Simulation summary

the reaction Al(CH3)2* + RuCl4* → Al(CH3)2Cl* + RuCl3* on Ru(0001) | RPBE//rev-vdW-DF2 (remark: this method puts whole depositions too far uphill) | ΔE_rxn (species adsorbed separately) 0.45 eV
the reaction Si2H6* → 2 SiH3* on Mo(110) precovered with 4.5 N(CH3)2 per nm², 1.12 nm² cell | rev-vdW-DF2 (remark: not checked against measurements; it may split as it lands; the layer rearranges into a higher form than its reference, and a lower one may exist) | ΔE_rxn (species adsorbed separately) -2.83 eV
CH3C(CH2)CH3(a) → CH3CCH3(a) + CH2(a) at the Si-terminated WSi2(112) surface, tetragonal polymorph | rev-vdW-DF2 (remark: not checked against measurements; the surface itself rearranges) | ΔE_rxn (species adsorbed separately) 0.33 eV
bare α-Al2O3(0001), etch step HBr(g) → Br (on 1 Al) + H (on 1 O) (HBr splitting its H-Br bond, starting over Al and O), 1.37 nm² cell | ωB97M-V//r²SCAN+rVV10 (remark: not checked against measurements) | reaction energy with the separated reactants as the zero of energy -2.06 eV | reaction energy of the same dissociation from separated reactants to the lowest-energy product found (bonding may differ from the equation) -2.21 eV
splitting of surface-bound PF into adsorbed fluorine and phosphorus atoms on Al/Ir-terminated IrAl(110) | optB88-vdW//rev-vdW-DF2 (remark: not checked against measurements; an adsorbate has partly split) | ΔE_rxn (species adsorbed separately) 0.02 eV
the reaction cyclo[CCCHCHCHCH]* → cyclo[CCCCHCHCH]* + H* on Ir(211) | optB88-vdW//rev-vdW-DF2 (remark: not checked against measurements) | ΔE_rxn (species adsorbed separately) -0.12 eV
dissociation of adsorbed CCHCCHC to adsorbed CCHC and CHC on Si-terminated TiSi(210) (lattice constants b < c < a) | r²SCAN+rVV10//rev-vdW-DF2 (remark: not checked against measurements) | ΔE_rxn (species adsorbed separately) 0.38 eV
TiN(111) with a full monolayer of O at the next-layer N lattice sites and 1/3 ML H bonded to O, reaction O-H* + hexyne → O-(hexyne·H)* (hexyne = 3-hexyne), simulation cell cross-section 0.93 nm² | RPBE//r²SCAN+rVV10 (remark: not checked against measurements) | ΔE_rxn (separated reactants → adsorbed products) -0.22 eV
pristine Cu(111), reaction RuO4 → RuO4* (between the inhibitors) at a full inhibitor layer of butylamine (bound by BuNH2 → C4H10N* + ½ H2; 6.1 per nm²), simulation cell cross-section 1.48 nm² | rev-vdW-DF2//r²SCAN+rVV10 (remark: not checked against measurements) | ΔE_rxn (separated reactants → adsorbed products) -1.49 eV
reaction SiH2N(C(CH3)(NCH3))(CH3)* → Me-amd* + SiH2* on Sc/Si-terminated ScSi(010) (axes c < a < b), Me-amd: N,N'-dimethylacetamidinate | r²SCAN+rVV10//rev-vdW-DF2 (remark: not checked against measurements; the program warned about an electronic state) | ΔE_rxn (species adsorbed separately) -0.97 eV
dissociation of cyclo[CH(SiH3)CHCHCHCH]* into cyclo[CH(SiH2)CHCHCHCH]* and H* on Si-terminated C54-TiSi2(111) | r²SCAN+rVV10//rev-vdW-DF2 (remark: not checked against measurements) | ΔE_rxn (species adsorbed separately) -0.38 eV
amorphous Si3N4 with 4.3 NH2 and 4.3 NH per 100 Å² of surface, reaction [C2H2N3]* + MoO2Cl2 → Cl* + [C2H2N3]MoO2Cl at a full inhibitor layer of 1,2,4-triazole (bound by triazole + NH2* → C2H2N3* + NH3; 3.4 per nm²), simulation cell cross-section 1.16 nm² | ωB97M-V//r²SCAN+rVV10 (remark: not checked against measurements; its edge-sharing tetrahedra may be unusually reactive; one patch of a glass that a learned potential made; the slab has a lower form) | ΔE_rxn (separated reactants → adsorbed products) -0.79 eV | reaction energy from the separated reactants to the separated products 0.42 eV